First-principles data

the Pnma tin selenide (100)/R-3m CaGa2As2(10-14) heterojunction was studied in r²SCAN+rVV10 with HSE06 band edges, where its barrier height for holes going from SnSe to CaGa2As2 equals -1.46 eV and its barrier height for electrons going from CaGa2As2 to SnSe equals -0.882 eV. Within r²SCAN+rVV10 with HSE06 band edges, Cmc21 K2Se3(110) on R-3m NaLuS2(0001) is found to have a barrier height for holes going from K2Se3 to NaLuS2 of -0.244 eV and a barrier height for electrons going from NaLuS2 to K2Se3 of -2.01 eV.